Within DD-PBE0, interstitial O in amorphous In-Zn oxide (In:Zn = 2:1) (at a site where it rests at charge 0 as a peroxide ion, with O bonded to Zn at 2.08 Å, In at 2.18 Å, In at 2.44 Å, and O bonded to In at 2.26 Å, In at 2.27 Å, Fermi level at the conduction band minimum, against ½O2) (remark: a learned potential made the glass; not checked against measurements, and a related check on crystals missed; a single hole may be bound too weakly; one site in one model; includes a lasting rearrangement of the glass) is found to have a formation energy (charge -1) of 0.59 eV.